Simulation summary

With r2SCAN+rVV10, we obtain for orthorhombic K2CuVS4 (space group Fddd) a Δa/a (%) per 1% ΔV/V of 0.11, a percentage b-axis strain at 1% volumetric strain of 0.46 and a per cent change in c-axis length for a unit-cell volume change of 1 per cent of 0.43. With DFT (r2SCAN), we obtain for Ni8Ge (space group I4/mmm) a Δa/a (%) per 1% ΔV/V of 0.35 and a per cent change in c-axis length for a unit-cell volume change of 1 per cent of 0.31. Calculations on triclinic barium zinc diphosphate (BaZnP2O7) (space group P-1) with DFT (r2SCAN) yield a Δa/a (%) per 1% ΔV/V of 0.14, a percentage b-axis strain at 1% volumetric strain of 0.66 and a per cent change in c-axis length for a unit-cell volume change of 1 per cent of 0.23. Calculations on GdGa6 (space group P4/nbm) with DFT (r2SCAN) yield a Δa/a (%) per 1% ΔV/V of 0.40 and a per cent change in c-axis length for a unit-cell volume change of 1 per cent of 0.20. With DFT (r2SCAN), we obtain for orthorhombic CdZn3O4 (space group Pmn2_1) a Δa/a (%) per 1% ΔV/V of 0.32, a percentage b-axis strain at 1% volumetric strain of 0.33 and a per cent change in c-axis length for a unit-cell volume change of 1 per cent of 0.35. With r2SCAN+rVV10, we obtain for rhombohedral germanium triphosphide (GeP3) (space group R-3m) a Δa/a (%) per 1% ΔV/V of 0.16 and a per cent change in c-axis length for a unit-cell volume change of 1 per cent of 0.68. With r2SCAN+rVV10, we obtain for Sn2GeF8 (space group C2/m) a Δa/a (%) per 1% ΔV/V of 0.23, a percentage b-axis strain at 1% volumetric strain of 0.07 and a per cent change in c-axis length for a unit-cell volume change of 1 per cent of 0.71. Calculations on tetragonal YFe2Ge2 (space group I4/mmm) with DFT (r2SCAN) yield a Δa/a (%) per 1% ΔV/V of 0.33 and a per cent change in c-axis length for a unit-cell volume change of 1 per cent of 0.34.